harmonic transition-state theory on RPBE//rev-vdW-DF2 gives the reaction Ni(CH2CHCH2)(Cp)* → Ni(cyclo[CCHCHCHCH])(CH2CHCH2)* + H* on Ni-terminated δ-Ni2Si(100) (axes b < a < c) precovered with 22.9 Ni per nm² (1.05 nm² of surface per periodic cell) (remark: an adsorbate's ring lies on the surface, and has nearly left its metal; an adsorbed state may be short-lived; the program warned about an electronic state; may be too fast, as any rise to the separated fragments isn't counted) a log10(k1/s⁻¹), forward step, T = 200 °C of 5.8, a log10(k1/s⁻¹), forward step, T = 300 °C of 7.0 and a log10(k1/s⁻¹), forward step, T = 400 °C of 7.9.
r²SCAN+rVV10 predicts that a bilayer of GaSe-type Ga2SSe (Se-Ga-Ga-S from the bottom) on SnS2 with its upper layer shifted 5/12 of the cell's long diagonal from AbC CbbC stacking (sites lettered from the bottom, anions in capitals, strained to a common lattice, AbC AccA is at 1/3) (remark: not checked against measurements) has an energy relative to AbC AccA stacking of 8.74 meV per unit cell, an interlayer separation measured between the facing planes of atoms of 3.256 Å and an electrostatic potential jump from the vacuum below to the vacuum above of -158.0 mV.
PBEsol predicts that the band of the symmetric Mo-Si stretch of SiH bonded to three Mo (one mode per cell) at the reacting site after the step SiH3(NiPr2) → SiH3* + NiPr2* on bare Mo(110) surface (cell covering 1.1 square nanometres) (remark: the product may have lower forms) has a bond length averaged over the stretching bonds of 2.520 Å.
HSE06 gives a substitutional N impurity at the O site paired with Si on the Hf site in hafnon (hafnium silicate) (charge 0, spin 1/2, about Cs symmetry, nucleus: O with 1 Si at 1.63 Å and 2 Hf at 2.11 to 2.27 Å, 2.92 Å from the atom with the most spin, mean of 2 alike) an isotropic hyperfine interaction with the oxygen-17 nucleus of -4.58 MHz, an anisotropic part b of the ¹⁷O hyperfine interaction (A∥ = a_iso + 2b) of -2.58 MHz, a Voronoi spin population of the atom of 0.014 electrons, a s-orbital spin population in the atom's PAW sphere of 0.001 electrons and an integrated p spin density inside the atomic PAW sphere of 0.011 electrons.